Simulation summary

Formula  Space group  Functional  Result
RbCrP2Se5S2  C2  r2SCAN+rVV10  avg. spin mag. moment per Cr (own + induced) 3 μB
Sr2InNbO6  Fm-3m  r2SCAN meta-GGA  ΔE_f -2.86 eV/atom
Sr3AgFe2O8  Pmm2  r2SCAN+U  cell volume per atom 12.8 Å3/atom
Ru5GaAl4  P4/mmm  r2SCAN meta-GGA  ΔE_f -0.64 eV/atom
AmO₈I₂  P2₁/c, no. 14  r2SCAN+rVV10  hole mass 7° off the a-axis 5.4 mₑ; b-axis hole effective mass 9.5 mₑ; hole effective mass at 7° from the c* axis 12 mₑ
Rh₂CoMn  P4/mmm, no. 123  r2SCAN meta-GGA  average interband contribution to Im(ε) in the 800–2500 nm range 31
CrCaO₃  P-1, no. 2  HSE06 hybrid DFT  calculated smallest direct band-gap energy E_g,dir 2.07 eV
Ti4Ta2Ge5  Ibam  r2SCAN meta-GGA  Ti 3d PDOS per atom integrated over occupied states 2.9; centroid of the occupied Ti 3d PDOS (E_F = 0) -1.81 eV; Ta 5d PDOS per atom integrated over occupied states 4.2; centroid of the occupied Ta 5d PDOS (E_F = 0) -2.79 eV; Ge 4s PDOS per atom integrated over occupied states 1.4; centroid of the occupied Ge 4s PDOS (E_F = 0) -9.31 eV